First-principles data

amorphous Al2O3 with 7.2 OH groups/nm², N atom (bonded to 2 H and C, and to Al of the surface) of intact adsorbed MeNH2, at a coverage of 0.90/nm²
functional: r2SCAN ΔSCF on r2SCAN+rVV10 geometries
remark: not checked against measurements; one small patch, and a learned potential made the glass; the surface is metastable, as it has a lower form
core-level N 1s binding-energy shift (relative to N bonded to 2 H and C in gaseous MeNH2): 1.11 eV
initial-state part of the N 1s shift (relative to N bonded to 2 H and C in gaseous MeNH2): 2.31 eV
final-state (screening) part of the N 1s shift (relative to N bonded to 2 H and C in gaseous MeNH2): -1.20 eV

In2O3 (amorphous), In atom (bonded to 6 O; 3.24 Å from the defect) at interstitial H (charge -1; as a hydroxyl; nearest metals In at 2.6 Å, In at 2.7 Å, In at 3.0 Å, In at 3.2 Å and In at 3.2 Å)
functional: r2SCAN meta-GGA
remark: not checked against measurements; a learned potential made the glass; it may ionize in a larger cell; metals trap two of the electrons, and in HSE06 such forms are almost never as stable as charge +1; includes a lasting rearrangement of the glass; without the cell's charged background, about 0.2 eV higher per unit of positive charge; with the core hole its sign may differ
In 1s XPS binding energy shift (initial-state approximation) referenced to the mean of all In sites in the defect-free film: -0.10 eV
initial-state In 1s core-level binding energy shift relative to the same atom in the defect-free structure: 0.05 eV